DFT results

Task: estimate the r2SCAN + T-matrix and Boltzmann transport result for Ge_C in 4H-carborundum (hexagonal C position in the 4H lattice, charge q = +2, 2 unpaired e⁻, free-carrier scattering omitted, defects at 1E20/cm3) (remark: this method missed its lab check on dopants that give free carriers; the defect's scattering is probably a little low; leaves out scattering by the defect's spin or reorientation; rough, as its electronic state depends on the k-points; the force constants are rough; sensitive to a small gap between the defect's levels).
Answer: 300 K lattice thermal conductivity k⊥c 138 W m-1 K-1 and κL ∥ c at 300 K 123 W m-1 K-1

Task: estimate the PBEsol (partly with r2SCAN force constants) + T-matrix and Boltzmann transport result for N_O in corundum-type gallia (charge state -1, free-carrier scattering neglected, defect concentration 1 × 10²⁰ cm⁻³) (remark: the same calculation in r2SCAN missed its lab check on dopants that give free carriers; the defect's scattering is probably a little low).
Answer: 300 K lattice thermal conductivity k⊥c 14.7 W m-1 K-1 and κL ∥ c at 300 K 15.3 W m-1 K-1

Q: What does HSE06 (partly with r2SCAN force constants) + T-matrix and Boltzmann transport give for Pt_In in IGZO (ZnInGaO4) in R3m, No. 160 (ordered cell, q = +1, no phonon-electron scattering, isotropic average) (remark: the same calculation in r2SCAN missed its lab check on dopants that give free carriers; the defect's scattering is probably a little low; the real, disordered material conducts heat much less well)?
A: The κL at 300 K with 1 × 10¹⁷ defects/cm³ is 25.4 W m-1 K-1, the lattice thermal conductivity at 300 K for a defect concentration of 1 × 10¹⁸ cm⁻³ is 25.4 W m-1 K-1, the lattice thermal conductivity κl (300 K, 1e19 defects/cm³) is 25.1 W m-1 K-1, the κ_latt(300 K) at a defect concentration of 1×10²⁰ cm⁻³ is 23.1 W m-1 K-1 and the phonon heat conductivity for 1 × 10²¹ defects per cubic centimeter at 300 K is 15.7 W m-1 K-1.

Q: What does HSE06 (partly with r2SCAN force constants) + T-matrix and Boltzmann transport give for V_C in carbon (C) in Fd-3m, No. 227 (+2 charge state, excluding phonon scattering by free carriers) (remark: the same calculation in r2SCAN missed its lab check on dopants that give free carriers; from a small supercell, whose images affect the defect strongly; a lower structure may have been missed; this charge state may not be the stable one)?
A: The κL at 300 K with 1 × 10¹⁷ defects/cm³ is 2600 W m-1 K-1, the lattice thermal conductivity at 300 K for a defect concentration of 1 × 10¹⁸ cm⁻³ is 2440 W m-1 K-1, the lattice thermal conductivity κl (300 K, 1e19 defects/cm³) is 1690 W m-1 K-1, the κ_latt(300 K) at a defect concentration of 1×10²⁰ cm⁻³ is 705 W m-1 K-1 and the phonon heat conductivity for 1 × 10²¹ defects per cubic centimeter at 300 K is 248 W m-1 K-1.

Task: estimate the r2SCAN + T-matrix and Boltzmann transport result for Zr_Al in w-aluminium nitride (charge q = 0, spin moment 1 μB, n_def = 1×10²⁰ cm⁻³, orientationally averaged) (remark: this method missed its lab check; leaves out scattering by the defect's spin or reorientation; the change in the bonds probably reaches beyond the atoms calculated; the force constants are rough).
Answer: κL (300 K, boundary MFP 20 nm) 26.8 W m-1 K-1, κL (300 K, boundary MFP 100 nm) 50.6 W m-1 K-1 and κL (300 K, boundary MFP 1000 nm) 69.6 W m-1 K-1

Q: What does HSE06 (partly with r2SCAN force constants) + T-matrix and Boltzmann transport give for Fe_Si in β-trisilicon tetranitride (charge state -1, 5 unpaired electrons, free-carrier scattering neglected, defect concentration 1 × 10²⁰ cm⁻³, directionally averaged) (remark: the same calculation in r2SCAN missed its lab check on dopants that give free carriers; leaves out scattering by the defect's spin or reorientation; this method makes the pure crystal's conductivity far too high)?
A: The κL (300 K, defect mass perturbation only) is 150 W m-1 K-1.